{"compound": "orthorhombic Rb2TiCl4Br2", "space_group": "Imm2", "method": "PET-OMAD-S (machine-learned potential)", "min. optical phonon freq. at Γ (imag. as negative) [1/cm]": 22.62}
{"compound": "trigonal SbBP2", "space_group": "P3m1", "system": "on the lattice of AlBP2", "method": "PET-MAD-S 1.6 (machine-learned potential)", "min. optical phonon freq. at Γ (imag. as negative) [1/cm]": -141.9}
{"compound": "cubic LiPd2Ga", "space_group": "Fm-3m", "system": "on the lattice of LiPd2Sn", "method": "GGA-PBEsol", "min. optical phonon freq. at Γ (imag. as negative) [1/cm]": 91.98}
{"compound": "hcp Nb", "space_group": "P63/mmc", "method": "DFT-LDA", "min. optical phonon freq. at Γ (imag. as negative) [1/cm]": -71.29}